We ran r²SCAN on Vac_{P}-N_{P} in zinc blende GaP (C1-symmetric defect with net charge +1) and found that its smallest bond length r(N–Ga) at the defect centre (64-site cell, one-point Brillouin-zone sampling) is 1.957 Å and its net μ_spin is 0 Bohr magnetons.